Calculated properties

At the LDA level, the rhombohedral NiPt(11-20) surface (space group R-3m, No. 166) (5.3 Å thick) shows a magnetic moment per atom of 0.5 μB/atom.

At the revPBE level, SrFe2O3 (space group Cmmm) shows a magnetic moment per atom of 1.0 μB/atom.

At the RPBE level, monoclinic Y2TiNiO6 (space group P21/c, No. 14) shows a magnetic moment per atom of 0.2 μB/atom.

According to r²SCAN, CoRhAg2Cu4 (space group P4/nmm) has a magnetic moment per atom of 0.2 μB/atom.